Compound  Case  Theory  Remark  C_Q(¹⁷O) [MHz]
am-InGaZnO4  O atom (bonded to 1 In, 1 Ga and 2 Zn; 3.09 Å from the defect) at an O vacancy (charge 0; the missing O was bonded to 3 In; nearest metals In at 1.7 Å, In at 1.8 Å, In at 2.1 Å, Zn at 3.1 Å and In at 3.2 Å)  HSE06 on r²SCAN geometries  such values missed their lab check; a learned potential made the glass  -1.86